Simulation summary

Q: What does PBEsol give for a neutral O vacancy (site 2 of 2) in Rb2KTaO8 (I-42m) (24-atom cell, from the pure elements)?
A: The defect formation enthalpy ΔHf is 0.05 eV.

Q: What does PBE give for the neutral V_Cl defect (13-fold site) in Ba3CaCl4F4 (I4mm, no. 107) (pure-element reservoirs, 24-atom supercell)?
A: The defect formation enthalpy ΔHf is 4.40 eV.

Q: What does r²SCAN+SOC give for CeAl3 (Pm-3m) (remark: doubtful: it includes the strain energy of another functional's geometry)?
A: The ΔEf is -0.36 eV atom⁻¹.

Q: What does mBJ give for Al2CS (R3m)?
A: The calculated largest spacing between adjacent energy levels near the Fermi level is 1.660 eV and the calculated energy of the lowest unoccupied state relative to the highest occupied state is 1.660 eV.

Task: estimate the PBE result for As4Na4PdPt (C2/m, no. 12).
Answer: density of states within about 0.4 eV of the Fermi energy 0.183 states/eV per atom and excess enthalpy over a mechanical mixture of Cmcm Na2PdAs2 and Cmcm Na2PtAs2 2.519 meV/atom

Q: What does optB88-vdW give for PtPdSi2 (Pmn21)?
A: The density of states within about 0.4 eV of the Fermi energy is 0.262 states/eV per atom.

Task: estimate the PBEsol result for a (001) slab of BiO4P (Cmcm, no. 63) (film 10.8 angstroms in thickness).
Answer: specific surface energy 0.38 J/m²

Task: estimate the MACE-MPA-0 (machine-learned potential) result for a (100) slab of ordered In0.5Ga0.5As (C2, no. 5) (film 14.8 angstroms in thickness).
Answer: specific surface energy 0.49 J/m²

Task: estimate the r2SCAN result for Al5Co4Nb3 (Pm, no. 6).
Answer: density of states within about 0.4 eV of the Fermi energy 0.773 states/eV per atom

Task: estimate the LDA result for Si substituting for P in a sheet of Fe2PCl (11.1% Si) (remark: doubtful: differences from other cells or methods may come from unequal k-meshes, smearings or other settings).
Answer: M_tot per cell 37.72 Bohr magnetons and largest atomic spin magnetic moment 2.027 Bohr magnetons

Q: What does PBE give for a (110) slab of B2 MnV (film 9.9 angstroms in thickness) (remark: doubtful: it includes the strain energy of another functional's geometry)?
A: The specific surface energy is 3.28 J/m².

Task: estimate the PET-OMat-S+D3(BJ) (machine-learned potential) result for ordered Sn0.25Si0.75C (P-43m, no. 215).
Answer: ΔEf 0.03 eV atom⁻¹

Q: What does LDA give for a (010) slab of In2Ni3Sb2 (Cm, no. 8) (film 10.2 angstroms in thickness)?
A: The calculated electronic band gap is 0.00 eV.

Task: estimate the PW91 result for a (111) slab of ordered Ca0.25Sr0.75 (Pm-3m, no. 221) (film 6.8 angstroms in thickness).
Answer: workfunction 1.13 eV

Q: What does PBE give for the F_O defect (site 2 of 3) in KLaO6Ti2 (Amm2, no. 38) (F doping level: 8.33%) (remark: doubtful: the moment doesn't fit the electron count, so bands are partly filled on this k-mesh)?
A: The calculated largest spacing between adjacent energy levels near the Fermi level is 2.111 eV and the calculated energy of the lowest unoccupied state relative to the highest occupied state is 0.000 eV.

Task: estimate the PBEsol result for the neutral V_Hf defect (site 1 of 2) in C3Hf2Zr2 (R3m, no. 160) (28 atoms per supercell).
Answer: average outward displacement of the defect's nearest neighbors 0.092 Å and largest displacement of a host atom 0.108 Å

Task: estimate the PET-MAD-S 1.6 (machine-learned potential) result for the (010) surface of TiTaSi4 (P2/c) (8.6 Å film).
Answer: specific surface energy 2.34 J/m²

Task: estimate the MACE-MPA-0 (machine-learned potential) result for GaInN3Sc (Cm, no. 8).
Answer: elastic-constant Debye temperature TD 425.6 K

Task: estimate the PBE result for a (11-20) slab of ordered Si0.5Ge0.25Sn0.25 (R3m, no. 160) (d_slab = 6.2 Å, hydrogen termination).
Answer: conduction band minimum below the vacuum level 3.36 eV

Q: What does HSE06 give for a (0001) slab of β-Ge3N4 (P63/m, no. 176) (film 4.7 angstroms in thickness)?
A: The calculated direct band gap is 1.314 eV.

Q: What does PBE give for CaH4Mg (P21/m, no. 11)?
A: The V/N is 10.7 Å3/atom.

Q: What does PBEsol give for a neutral H interstitial in Cr2O3 (R-3c) (40-atom cell, Cr-rich)?
A: The defect formation enthalpy ΔHf is 1.67 eV.

Task: estimate the PBE result for a (10-10) slab of hexagonal close-packed Zn (film 11.5 angstroms in thickness).
Answer: workfunction 4.23 eV
Experiment gives Zn (P63/mmc) a work function of 4.24 eV (clean surface in vacuum).

Task: estimate the MACE-MPA-0 (machine-learned potential) result for a (010) slab of orthorhombic GeN2Zn (Pna21, no. 33) (film 12.8 angstroms in thickness).
Answer: specific surface energy 1.58 J/m²